DFT results

## CaHfO3 (100) in Im-3
r²SCAN results
surface energy per unit area: 2.99 J/m2

## H13Li13Pd10 in Pmmm
r²SCAN results
incompressibility: 52 GPa

## ScNb2Os4Al in P4/mmm
r²SCAN results
G: 136 GPa
E: 346 GPa

## Hg5Zr11N7 in R3m, (0001) surface
r²SCAN results
remark: on the second side of (0001), next to Hg
DFT-r2SCAN energy of side-by-side H2O dissociation products: 0.44 eV

## Pd3S in Cmcm, neutral S vacancy, S-rich
r²SCAN results
E_f: 3.12 eV

## La2O5Sr2 in Cmce
HSE results
calculated direct gap Eg^dir: 4.95 eV
calculated fundamental gap including spin–orbit effects: 4.91 eV
density: 6.20 g/cm3
formation energy with respect to competing phases: 84 meV per atom

## AsCs2InTe in Pbcm
a learned potential, on slabs that it relaxed and DFT didn't results
average surface energy of the equilibrium crystal shape from slabs relaxed with a machine-learned potential rather than DFT: 0.27 J/m2
relative area of the predominant {hkl} family on the equilibrium crystal shape (ECS), from MLIP-optimized slabs without DFT reoptimization: 31 %
flatness of the equilibrium crystal shape from slabs relaxed with a machine-learning potential rather than DFT: 1.18
elongation of the Wulff polyhedron based on surface slabs relaxed by a machine-learned force field instead of DFT: 1.99
sphericity of the equilibrium crystal shape from slabs relaxed with a machine-learning potential rather than DFT: 0.86

## Al3Be2Li3S10Zn2 in P2_1
G0W0@r2SCAN (with r2SCAN's spin-orbit coupling added) results
smallest direct bandgap in single-shot GW (G₀W₀) with spin–orbit effects: 5.38 eV
calculated minimum direct gap minus fundamental gap from G0W0 with spin-orbit coupling: 0.00 eV

## dolomite-type B2O6SnSr in R-3
r2SCAN+rVV10 results
density: 4.56 g/cm3
formation energy with respect to competing phases: -5 meV per atom
E_coh: 6.19 eV per atom

## BeCdTe4Zn2 in I-42m
r2SCAN+rVV10 results
density: 5.67 g/cm3
formation energy with respect to competing phases: 9 meV per atom
E_coh: 2.83 eV per atom

## Ga3TeY4 in Cmcm
r²SCAN results
E_f: -0.98 eV per atom

## Hg4InRb8Si2Te16V in P-42m
r2SCAN+rVV10 results
mean atomic volume: 34.8 A^3/atom